## RbNiBr3 (rubidium nickel bromide) in P6_3/mmc, F_i^{0}, 30-atom host supercell
DD-PBE0 results
remark: not the ground state
net spin moment of the cell: 11 μB

## In2Ga3AlAs6 (indium gallium aluminum arsenide) in P2, V_As^{0} (next to 2 Ga and 2 In), 24-atom host supercell
r2SCAN results
remark: doubtful
net spin moment of the cell: 0.258 μB
largest spin moment on one atom: 0.029 μB

## baddeleyite-type HfO2, In_Hf, sublattice concentration 1/8
r²SCAN+D3(BJ) results
net spin moment of the cell: 1 μB
largest spin moment on one atom: 0.188 μB

## Ru-Co-Al compound Ru2CoAl3 in P4/nmm, Ru_Al^{0} (8-fold site), 24-atom host supercell
HISS results
remark: doubtful
net spin moment of the cell: 5.385 μB

## TiN3Cl3 in P-1, S_Cl (site 2 of 3), sublattice concentration 1/12
r²SCAN+rVV10 results
net spin moment of the cell: 1 μB
largest spin moment on one atom: 0.601 μB

## RhPt2ZnO6 in Cmmm, Pd substituting for Pt, 1 in 6
r2SCAN results
remark: doubtful: the k-mesh, or the interpolation on it, may be too coarse
net spin moment of the cell: 1.366 μB
largest spin moment on one atom: 0.450 μB

## RaSrHfSnO6 in F-43m, Nb_Hf, sublattice concentration 1/4
PBEsol results
remark: doubtful: the cell isn't fully relaxed
net spin moment of the cell: 0.998 μB
largest spin moment on one atom: 0.696 μB

## LiZrCoGe in F-43m, neutral Co-on-Li antisite, 32-atom cell
r2SCAN results
net spin moment of the cell: 2 μB
largest spin moment on one atom: 1.588 μB

## rhombohedral GeTe, Fe_Ge, 6.25% Fe doping
r²SCAN+rVV10 results
net spin moment of the cell: 4 μB
largest spin moment on one atom: 3.414 μB

## W-Ni-Al compound WNiAl2 in Fm-3m, Mn_Ni, 12.5% Mn doping
r2SCAN results
remark: doubtful
net spin moment of the cell: 7.348 μB

## AgNCO in Cmcm, Cr substituting for Ag, 25% Cr
vdW-DF results
remark: doubtful: the moment doesn't fit the electron count, so bands are partly filled on this k-mesh
net spin moment of the cell: 4.074 μB
largest spin moment on one atom: 3.643 μB

## In3Ga2Al2Sb7 in Cm, neutral In vacancy (site 2 of 3), 42-atom cell
TM results
remark: doubtful: the moment doesn't fit the electron count, so bands are partly filled on this k-mesh
net spin moment of the cell: 0.759 μB
largest spin moment on one atom: 0.112 μB